First-principles data

DFT-r2SCAN predicts that YCoSi (P4/nmm) has a shear modulus of 61.3 GPa, a Young's modulus of 152 GPa, a Poisson ratio of 0.24, a density of 5.55 g/cm³, a hydrostatic bulk modulus of 95.8 GPa and a universal anisotropy index of 0.82.

r2SCAN+rVV10 gives C16H26B2N2O8 (P1) an electrons per atom (filled shells, C 2p) of 2.8, a band centre from the valence band top (filled shells, C 2p) of -4.22 eV, an electrons per atom (filled shells, H 1s) of 0.6, a band centre from the valence band top (filled shells, H 1s) of -5.30 eV, an electrons per atom (filled shells, B 2p) of 1.3 and a band centre from the valence band top (filled shells, B 2p) of -4.10 eV.

r2SCAN + SOC gives riotintoite (Al(SO4)(OH)·3H2O) a valence spin splitting of 0.00 meV, a valence spin splitting coefficient α of 0.00 eV Å, a conduction spin splitting of 0.00 meV and a conduction spin splitting coefficient α of 0.00 eV Å.

r2SCAN+U gives VAl3Ac4O12 (Im-3m) a sizes of spin moments (with spin-orbit coupling, V) of 1.51 μB and a net spin moment (with spin-orbit coupling) of 2.00 μB per formula unit.

r2SCAN+U predicts that Fe2MnF8 (I-42m) has a calculated band gap of 2.5 eV.

DFT-r2SCAN gives Pd6Mg5Y (P2/m) an interband ε2 (0.5 eV) of 78, an interband ε2 (0.75 eV) of 40, an interband ε2 (1 eV) of 24, an interband ε2 (1.25 eV) of 15, an interband ε2 (1.5 eV) of 11 and an interband ε2 (2 eV) of 10.

r2SCAN + SOC predicts that Ca(BC4N4)2·3H2O (P-1) has a valence spin splitting of 0.00 meV, a valence spin splitting coefficient α of 0.00 eV Å, a conduction spin splitting of 0.00 meV and a conduction spin splitting coefficient α of 0.00 eV Å.

DFT-r2SCAN predicts that LaCoC2 (Cc) has a shear modulus of 75.2 GPa, a Young's modulus of 195 GPa, a Poisson ratio of 0.29, a density of 6.82 g/cm³, a hydrostatic bulk modulus of 157 GPa and a universal anisotropy index of 0.37.

DFT-r2SCAN gives MgCu2O4 (Cmcm) an elastic constant (C11) of 350 GPa, an elastic constant (C12) of 109 GPa, an elastic constant (C13) of 90.5 GPa, an elastic constant (C22) of 327 GPa, an elastic constant (C23) of 138 GPa and an elastic constant (C33) of 324 GPa.

DFT-r2SCAN gives ScZr2Sn2 (P4/mbm) a permittivity at 633 nm (ε1) of 4.0 and a permittivity at 633 nm (ε2) of 17.

DFT-r2SCAN predicts that SnTi2S4 (C2/m) has a mean interband ε2 from 800 to 2500 nm of 13.

DFT-r2SCAN gives In11NiLa3 (P4/mmm) a nearest neighbours (Ni–In) of 2.76 Å, a nearest neighbours (In–In) of 2.87 Å and a nearest neighbours (La–In) of 3.32 Å.